| Formula | Symmetry | Theory | Result |
|---|---|---|---|
| SrPaMo2O8 | I-4 | r2SCAN+U | m_e* (∥ ab) 10 m0; effective mass of electrons along the crystallographic c axis 4.7 m0 |
| C6H4ClCu2N5 | Cc | r2SCAN+rVV10 | electron mass parallel to the a-axis 1.6 m0; conduction-band effective mass along b 3.4 m0 |
| MgVP₂O₇ | P2₁/c | r2SCAN+U | electron effective mass along a direction 7° from the reciprocal axis c* 0.54 m0; electron effective mass perpendicular to that direction 0.51 m0 |
| CaLa₂Ta₂N₆ | I4/mmm | r2SCAN meta-GGA | m_e* (∥ ab) 0.15 m0 |
| Ta4Ir5Sb5 | I-4 | r2SCAN meta-GGA | m_e* (∥ ab) 0.88 m0; effective mass of electrons along the crystallographic c axis 0.41 m0 |
| AgMnH₂Cl₈ | C2/m | r2SCAN+U+rVV10 | effective mass of electrons along the crystallographic c axis 1.1 m0; conduction-band effective mass along b 47 m0 |
| Ag3VSeS3 | R3m | r2SCAN+rVV10 | m_e* (∥ ab) 5.6 m0; effective mass of electrons along the crystallographic c axis 6.1 m0 |
| RbGdP₂S₆ | P1̄ | r2SCAN+rVV10 | electron effective mass along a direction 6° from [011] 25 m0 |
| Hf₂TiS₆ | C2/m | r2SCAN+rVV10 | conduction-band effective mass along b 0.35 m0; effective mass of electrons at an angle of 4° to the crystallographic a axis 2.4 m0; electron effective mass along a direction 4° from the reciprocal axis c* 14 m0 |
| Hf2NiRuSb2 | I-42d | r2SCAN meta-GGA | m_e* (∥ ab) 0.63 m0; effective mass of electrons along the crystallographic c axis 1.2 m0 |
| K₂Pd(CO₃)₂ | C2/m | r2SCAN meta-GGA | conduction-band effective mass along b 0.34 m0; effective mass of electrons along the crystallographic c axis 3.9 m0 |
| Ag(OH)F | P2₁2₁2₁ | r2SCAN meta-GGA | conduction-band effective mass along b 0.40 m0; electron mass parallel to the a-axis 1.0 m0; effective mass of electrons along the crystallographic c axis 2.6 m0 |